DFT results

crystal; symmetry; case; method; remark; result
Ti3SiC2; P63/mmc; K on Si's site; optB86b-vdW on r2SCAN geometries; not checked against measurements; dissolution energy of K with elemental bulk K and Si as reference states 4.45 eV
4H-SiC; -; complex of N at an interstitial site and Ti substituting for Si, 4H polytype, charge +2, spin 1/2, on the quasi-cubic site of Si, about Cs symmetry, nucleus: C with 4 Si at 1.84 to 1.89 Å, 3.76 Å from the atom with the most spin, mean of 2 alike; HSE06; -; "isotropic HFCC for ¹³C 9.52 MHz; ¹³C anisotropic hyperfine parameter b (A∥ = a + 2b) 2.33 MHz; net spin within the atom's Voronoi cell 0.020 electrons; net s-electron spin within the atom's projector augmented-wave sphere 0.002 electrons; p-orbital spin population in the atom's PAW sphere 0.011 electrons"